First-principles data

r2SCAN run on Pb2HgBr4 (110) (C2/m), 4.2 Å slab finished: conduction band minimum below the vacuum level = 3.76 eV
LDA run on titanium ditelluride (TiTe2) (P6_3mc) (remark: doubtful: it includes the strain energy of another functional's geometry) finished: heat of formation = -0.69 eV/atom; vs observed: TiTe2 (P-3m1): formation enthalpy = -50.9 kcal/mol
HSE12+SOC run on GaIn3P2Sb2 (P1) finished: computed largest eigenvalue gap in the neighborhood of the Fermi level = 0.464 eV, computed HOMO-LUMO energy gap ΔEHL = 0.464 eV
HISS run on SnMo2S6 (P3m1) finished: computed largest eigenvalue gap in the neighborhood of the Fermi level = 0.669 eV, computed HOMO-LUMO energy gap ΔEHL = 0.669 eV
MACE-MPA-0 (machine-learned potential) run on Ir3Co4 (P-1) finished: heat of formation = 0.05 eV/atom
LDA run on Ga6PtSr (P4/mmm), Vac(Ga)[0] (9-fold site), simulation box of 32 atoms finished: electronic density of states near the Fermi level (within about 0.4 eV) = 0.334 states/eV per atom
PBEsol run on RuSc6P2 (P-62m) finished: V/N = 18.6 Å^3/atom
WC run on Ni5Pd2PtGe8 (Pm), Ru(Pd) (next to 6 Ge, 2 Ni and 2 Pt), 1 out of 4 finished: electronic density of states near the Fermi level (within about 0.4 eV) = 0.327 states/eV per atom
sX-LDA run on corundum-type indium(III) sulfide (10-10), 7.6 Å slab finished: valence band maximum below the vacuum level = 7.01 eV
HSE06+D3 run on SnTiSe4 (P2/c) finished: mean interlayer distance = 6.261 Å
r2SCAN+rVV10 run on Mg2TiSiN4 (Pmn21), neutral Si vacancy, 32-atom cell finished: computed largest eigenvalue gap in the neighborhood of the Fermi level = 1.867 eV, computed HOMO-LUMO energy gap ΔEHL = 0.000 eV
r2SCAN+D3(BJ) run on AuYO2 (10-10) (R-3m), 10.2 Å slab finished: work function φ = 4.63 eV
r2SCAN+SOC run on Rh6WMg (P4/mmm), Vac(Rh)[0] (site 1 of 2), simulation box of 32 atoms finished: electronic density of states near the Fermi level (within about 0.4 eV) = 0.837 states/eV per atom
HSE06 run on Al5Co4Rh (110) (P4/mmm), 8.1 Å slab finished: electronic density of states near the Fermi level (within about 0.2 eV) = 0.248 states/eV per atom
LDA run on Sc5S7 (C2/m), neutral S vacancy (site 4 of 4), 36-atom cell, Sc-rich (remark: doubtful: it includes the strain energy of another functional's geometry) finished: E_form = 0.46 eV
WC run on AgNa4I5 (R-3m), Vac(I)[0] (site 2 of 3), simulation box of 30 atoms (remark: doubtful: the moment doesn't fit the electron count, so bands are partly filled on this k-mesh) finished: total spin moment ms of the cell = 0.875 Bohr magnetons, maximum local spin moment = 0.108 Bohr magnetons
r2SCAN run on Ni3CoW3NbGe4 (Pm) finished: V/N = 13.5 Å^3/atom
HISS run on InSnBr3 (R3c), (11-20) surface, 11.9 Å film (remark: doubtful: the cells may differ in a second way, such as a distortion that only some of them made, so their differences needn't come from the stated change) finished: computed band-gap energy = 3.15 eV
PBEsol run on TlYMg (P-62m) finished: heat of formation = -0.42 eV/atom
r2SCAN run on Sn2Pb2MgSe5 (Imm2), Se(Pb)[0] (site 2 of 2), simulation box of 30 atoms finished: average outward movement of the atoms coordinating the defect site = 0.059 Å, maximum change in position of a host atom = 0.482 Å
PBEsol run on ZnPdBaSb2 (Cmme), Pb(Sb) (4-fold site), 1 out of 12 finished: energy of substitution = 0.54 eV
r2SCAN run on Mg3PdGa2Al3 (P-62m), (10-10) surface, 11.9 Å film finished: average nearest-neighbor distance = 2.637 Å, separation of the film's two opposite outermost atomic planes = 10.49 Å, minimum distance between any two atoms = 2.531 Å
PBEsol run on SrZnC2O6 (R-3) finished: static dielectric constant κ = 11.9
r2SCAN run on Ti2MoCo (Fm-3m), Hf substituting for Ti, 1 in 16 finished: a-axis length = 6.118 Å, average of the 8 shortest interatomic distances from the doping site = 2.689 Å, per-atom volume change ΔV/V0 = 1.150 %